First-principles data

clean anatase TiO2(101), surface Ti atom (bonded to 5 O, and to Cl of the adsorbate; 0.8 Å below the adsorbate-free surface's top heavy atom; one of 2 alike) beside reacted SiHCl3 (split into Cl2HSi (on O and Ti) and Cl (on Ti)), surface coverage 0.86 nm⁻² by r²SCAN on r²SCAN+rVV10 geometries (remark: other products may be lower) => ground-state q_Bader(Ti) 2.27 e, Bader charge of Ti with the core hole (hole charge included) 2.07 e
a-InGaZnO4 functionalized with OH at 6.9 groups/nm², Ti atom (in Cl2HOTi; bonded to O and 2 Cl, and to 2 O of the surface) of the adsorbed product of the step O-TiCl3* + H2O → O-TiCl2(OH)* + HCl (earlier: TiCl4 binds at O-H and loses Cl as HCl), surface coverage 0.86 nm⁻² by r²SCAN on r²SCAN+rVV10 geometries (remark: one small patch, and a learned potential made the glass; the surface is metastable, as it has a lower form; the product may have lower forms; less sure, as electrons probably drifted into a level that the hole pulls down) => Bader charge of Ti with the core hole (hole charge included) 1.94 e, core-hole-induced increase in the adsorbate's Bader electron count (overestimates CT) 0.64
pristine (001) facet of C54-type TiSi2, surface Ti atom (bonded to 8 Si, and to P of the adsorbate; level with the adsorbate-free surface's top heavy atom) beside reacted PCl3 (split into P (on Si and Ti) and 3 × Cl (on Ti)), surface coverage 0.64 nm⁻² by r²SCAN on r²SCAN+rVV10 geometries (remark: the thin slab distorts; the surface is metastable, as it has a lower form; other products may be lower) => ground-state q_Bader(Ti) 1.28 e, Bader charge of Ti with the core hole (hole charge included) 0.88 e
clean TiN(100), surface Ti atom (bonded to 5 N, and to Br of the adsorbate; level with the adsorbate-free surface's top heavy atom; one of 4 alike) beside intact adsorbed SiBr4, surface coverage 0.86 nm⁻² by r²SCAN on r²SCAN+rVV10 geometries (remark: partly dissociated, with a bond stretched by over 18%; at best metastable, as a reacted form is lower) => ground-state q_Bader(Ti) 1.84 e, Bader charge of Ti with the core hole (hole charge included) 1.46 e
an extra Ti atom in amorphous HfSiO4, charge +3, mean over cells by r²SCAN (remark: a learned potential made the glass) => q_Bader(Ti) at the starting point of migration 2.03 e, total magnetic moment in the initial state of migration 1 μ_B, nearest-neighbour distance of Ti in the initial state of migration 1.91 Å, elastic strain energy of the glass network at the start of migration 5.39 eV
a-Al2O3 functionalized with OH at 7.2 groups/nm², Ti atom (in Cl3Ti; bonded to 3 Cl, and to O of the surface) of the adsorbed product of the step O-H* + TiCl4 → O-TiCl3* + HCl, surface coverage 0.90 nm⁻² by r²SCAN on r²SCAN+rVV10 geometries (remark: one small patch, and a learned potential made the glass; the surface is metastable, as it has a lower form; the product may have lower forms; less sure, as electrons probably drifted into a level that the hole pulls down) => Bader charge of Ti with the core hole (hole charge included) 1.82 e, core-hole-induced increase in the adsorbate's Bader electron count (overestimates CT) 0.44
an extra Ti atom in amorphous Ni50Ta50, relaxed from the largest voids, mean over sites by r²SCAN (remark: a learned potential made the glass) => Ti Bader charge at the local minimum 1.14 e, V_B(Ti), relaxed site 10.3 Å^3, magnetic moment of Ti at its equilibrium site 0 μ_B, first-neighbour distance of the Ti atom at its local energy minimum 2.41 Å
molybdenum monocarbide (P-6m2), titanium diffusing by the vacancy mechanism, substitutional on the Mo site, paired with V_Mo by r²SCAN => net Bader charge of the Ti atom in the transition state 1.68 e, magnetic moment of Ti at the transition state 0 μ_B, V_rel (saddle point) 0.8 Å^3, closest Ti-C contact in the saddle-point configuration 2.17 Å, closest Ti-Mo contact in the saddle-point configuration 2.80 Å
silver (Fm-3m), Ti on Ag's site at the top of the slip by 1/6[11-2] on (111) by r²SCAN => Bader charge of Ti at the site nearest the fault plane 1.30 e, nearest-neighbour distance of Ti at the site closest to the fault plane 2.832 Å, Bader charge on Ti in the bulk-like region far from the fault 1.31 e, Ti nearest-neighbour distance far from the fault plane 2.898 Å, relaxation volume Ω_rel in the bulk-like region distant from the fault 0.4 Å^3